compound & space group & system & theory & remark & result \\
\hline
hydrogenated amorphous silicon carbide (SiC:H) with 42% H (modelled as Si40C44H60) & - & reaction Si-H + HBr → Si-Br + H2 of one molecule with one Si-H bond, at one 1.48 Å bond picked as typical, with the attacked Si bonded to 1 H, 1 C and 2 Si, and the leaving H to 1 Si & PBE0-D3(BJ) on r2SCAN+rVV10 geometries & barely checked against measurements; the glass is a bond-switching model; probably about 0.2 eV too low, to judge by coupled cluster on molecules; the highest of 2 saddles; includes a lasting rearrangement of the glass; a higher saddle may lie on the way & E_TS (vs. free gas + empty glass) 1.64 eV \\
La-for-Si substitution near the SiO2/Si3N4 interface & - & distance to interface 2 = 1.8 Å, in a-SiO2, nearest neighbors 1 × N, 3 × O & TASK & one site in one model; one charge is only metastable; the same calculation in HSE06 missed its lab check & (0/-1) charge transition level above the VBM of amorphous Si3N4 -0.18 eV \\
bare Cu(111) & - & C atom (bonded to 3 H and O; C-O 1.42 Å; one of 2 alike) of intact adsorbed Al(OMe)3, coverage 1.14 per nm² & r2SCAN ΔSCF on r2SCAN+rVV10 geometries & its lab check passed, but had no case like this & E_B(C 1s) (E_F = 0, calibrated to one experimental line) 285.76 eV \\
bare, unpassivated (-111) surface of the monoclinic polymorph of ZrO2 & - & F atom (bonded to S; one of 5 alike) of intact adsorbed SF6, adsorbed at a surface density of 0.75 × 10¹⁴ per cm² & r2SCAN on r2SCAN+rVV10 geometries & - & ground-state q_Bader(F) -0.67 e; initial-state F 1s CLS range over like atoms (max − min) 0.14 eV \\
Ni2Si & Pnma & diffusion of interstitial Os, lattice constants ordered as b < a < c & PBEsol on r2SCAN geometries & not checked against measurements & migration energy along [010] 2.05 eV; transition-state solution energy of Os, highest saddle, vs. elemental bulk Os 5.92 eV \\
F diffusion along the Σ19 (116)[1-10] symmetric tilt grain boundary in bcc W & - & - & PBEsol & the same calculation in r2SCAN missed its lab check & segregation energy, E_seg, with respect to the most stable bulk site in W (negative for attraction) -3.75 eV \\
bare, unpassivated (111) Cu2O & - & surface Cu atom (bonded to O, and to O of the adsorbate; 0.6 Å below the adsorbate-free surface's top heavy atom; one of 2 alike) beside reacted hexafluoroacetylacetone (enol) (split into C5HF6O2 (on Cu) and H (on O)), adsorbed at a surface density of 0.81 × 10¹⁴ per cm² & PBEsol ΔSCF on r2SCAN+rVV10 geometries & its lab check passed, but had no case like this; another termination may be more stable; the surface is metastable, as it has a lower form; includes a rearrangement of the slab; its calibration, in a metal, may not carry over; other products may be lower; less sure for a transition metal in a compound & binding energy E_b of the copper 2p3/2 level with respect to the vacuum level of the surface without adsorbates (calibrated to one measured line) 937.63 eV \\
Si–Si bond-breaking reaction of HF2⁻ with Si(OH)3-Si(OH)3, a cluster model for silicon, in water & - & 3 additional explicit water molecules, 1 M etchant, associative mechanism & r2SCAN-D4/SMD//B3LYP-D4 & this method missed its lab check & relative Gibbs energy of the pre-reactive complex (25 °C, separated reactants as zero) -11.3 kJ mol⁻¹; relative Gibbs energy of TS1 (Si-F formation, 25 °C, separated reactants taken as zero) 19.8 kJ mol⁻¹; G_rel of the 1st intermediate (adduct, T = 25 °C, referenced to separated reactants) 5.8 kJ mol⁻¹; Gibbs free energy ΔG at 25 °C of the second transition state, in which the Si–Si bond breaks, referenced to infinitely separated reactants 66.7 kJ mol⁻¹; Gibbs free energy of the second intermediate (bond cleaved, new group on the central atom) relative to the separated reactants at 25 °C 29.3 kJ mol⁻¹; ΔG‡ for H transfer via TS3 measured from the separated reactants at 25 °C 25.4 kJ mol⁻¹ \\